Computed values

- AgGaOS(001) [P21/c], 11.6-Å-thick slab: HLE16 electron affinity 5.2 eV
- TlTaF6 [Fm-3m]: DSH theoretical largest eigenvalue gap in the neighborhood of the Fermi level 9.109 eV, theoretical gap between the highest occupied and lowest unoccupied levels 9.109 eV
- Y4SiSe3(100) [I4/mmm], 8.6-Å-thick slab: HSE (remark: doubtful) density of states within about 0.2 eV of the Fermi energy 0.271 states/eV per atom
- ordered In0.375Ga0.5Al0.125N [R3m], Ge(In) defect (site 2 of 3), sublattice concentration 1/9: GGA-PBEsol (remark: doubtful) theoretical largest eigenvalue gap in the neighborhood of the Fermi level 0.275 eV
- Hf4SnC2Se [P-6m2], Br substituting for Se, 1 in 4: HSE12s density of states within about 0.4 eV of the Fermi energy 0.256 states/eV per atom
- Mg-Pd-Al compound Mg2PdAl [P63/mmc], (0001) slab, 8.6-Å-thick slab: HSE (remark: doubtful: it includes the strain energy of another functional's geometry) surface energy per unit area 0.8 J/m2
- Zr2Ge (zirconium germanide) [P4/nmm], (100) slab, 9.8-Å-thick slab: GGA-PBEsol density of states within about 0.2 eV of the Fermi energy 1.122 states/eV per atom
- zinc selenide [R3m], Ag(Zn) defect (site 1 of 3), sublattice concentration 1/12: r²SCAN substitutional energy 2.2 eV
- Ti2NbMoC4 [R-3m], (11-20) surface, 4.6 Å film: HSE theoretical energy band gap 0.0 eV
- CrTi2Ge2 (chromium titanium germanide) [P4/mbm], W(Ti) defect, sublattice concentration 1/12: GGA-PBEsol density of states within about 0.4 eV of the Fermi energy 0.666 states/eV per atom
- silver indium selenide [P3m1]: GGA-PBEsol (remark: doubtful) ⟨vF⟩ 2.893 10⁵ m/s
- Fe3B4 (iron boride) [Immm]: r²SCAN density of states within about 0.2 eV of the Fermi energy 0.398 states/eV per atom, spin polarization P close to the Fermi level -35.04 %, maximum spin magnetic moment on a single atom 1.709 μ_B
- Ca-Mg-Cu compound CaMg5Cu2 [Immm]: GGA-PBEsol elastic-constant Debye temperature TD 318.8 K
- Sr-Ir-Zn-Sn compound SrIrZnSn [R3m], Sb(Sn) defect, sublattice concentration 1/8: HSE density of states within about 0.4 eV of the Fermi energy 0.295 states/eV per atom
- MgCd5HgTe7 (magnesium cadmium mercury telluride) [P1]: LDA theoretical largest eigenvalue gap in the neighborhood of the Fermi level 0.443 eV, theoretical gap between the highest occupied and lowest unoccupied levels 0.443 eV
- NaAgC2 (sodium silver carbide) [P4/mmm]: PET-OMAD-S (machine-learned potential) arithmetic mean of the Voigt and Reuss shear moduli 19.70 GPa, E_VRH 50.92 GPa, elastic tensor component C11 41.31 GPa, elastic tensor component C12 12.36 GPa, elastic tensor component C13 1.44 GPa, elastic tensor component C33 395.4 GPa
- Ru-Rh-Pt compound RuRh2Pt [I4/mmm], Zn(Pt) defect, with 12.5% zinc: r²SCAN density of states within about 0.4 eV of the Fermi energy 1.079 states/eV per atom
- Ti3Nb2Al2C3 (titanium niobium aluminum carbide) [R-3m]: HISS density of states within about 0.4 eV of the Fermi energy 0.254 states/eV per atom
- La2Sc4Ge3O2(101) [I4/mmm], 4.2-Å-thick slab: r²SCAN+rVV10 surface energy per unit area 1.4 J/m2
- yttrium tetraboride [P4/mbm], Sc(Y) defect, sublattice concentration 1/8: r²SCAN lattice parameter a 7.082 angstrom, lattice parameter c 4.006 angstrom, average distance from the dopant site to its 18 nearest neighbors 2.798 angstrom, ΔV/V (per-atom volumes) -0.882 %
- Sn2BO3Cl [P321]: LAK CBM effective mass 1.00 m0
- Zn2WO4 (zinc tungsten oxide) [C2/c], (001) slab, 10.8-Å-thick slab: WC (remark: doubtful: the cells may differ in a second way, such as a distortion that only some of them made, so their differences needn't come from the stated change) theoretical min. direct gap 1.740 eV
- Li2CdGe (lithium cadmium germanide) [Fm-3m], (110) slab, 9.0-Å-thick slab: GGA-PBEsol density of states within about 0.2 eV of the Fermi energy 0.253 states/eV per atom
- YHBrI [P-3m1], 2D sheet, number of layers: 1: r²SCAN+rVV10 (remark: doubtful) electron affinity 2.6 eV